First-principles data

Task: estimate the r²SCAN+U result for CaMnTi2O6 (calcium manganese titanium oxide) [R3, No. 146].
Answer: largest local moment 4.17 μB, volume magnetization μ_0M 0.00 T and lowest energy among non-FM spin configurations, referenced to FM -2 meV per magnetic atom

Task: estimate the HSE06+D3 result for Mg4Te3Se [Pmm2, No. 25].
Answer: theoretical minimum direct band gap 3.04 eV, theoretical band gap including spin-orbit coupling 2.82 eV, density ρ 3.85 g/cm³ and E_hull (compound itself excluded from the hull) 83 meV per atom